DFT results

Crystal	Symmetry	Method	Result
magnesium nickel iridium silicide Mg2Ni3IrSi4	P-4m2	r²SCAN	3d orbital population per Ni atom (occupied states) 8.9; mean energy of the filled nickel 3d states measured from the Fermi level -2.71 eV; 5d orbital population per Ir atom (occupied states) 8.2; mean energy of the filled iridium 5d states measured from the Fermi level -4.08 eV; 3p orbital population per Si atom (occupied states) 3.2; mean energy of the filled silicon 3p states measured from the Fermi level -4.41 eV
Cu-Au-Al compound CuAu6Al	Cmmm	r²SCAN	real part of the dielectric constant at a wavelength of 633 nm -12; imaginary part of the dielectric constant at a wavelength of 633 nm 11
Hf-Rh-Cu compound Hf2RhCu	P4/mmm	r²SCAN	CIE 1976 lightness 76; a* value -1; b* 14; CIELAB chroma C* 14
silver palladium fluoride Ag3PdF6	P2_1/c	r²SCAN	electron effective mass m_e* along the b direction 2.8 m_e; m_e* at 5° from a 3.4 m_e; electron effective mass at 5° from the normal to the ab plane 4.5 m_e